DFT results

Ni3Be2 (space group I4/mmm, no. 139), (001) facet by PET-MAD → E_ads(H2O, molecular) (MLIP energies and geometries) -0.63 eV
Li2RhBi (space group F-43m, no. 216), (110) facet by PET-MAD → E_ads(H2O, molecular) (MLIP energies and geometries) -1.04 eV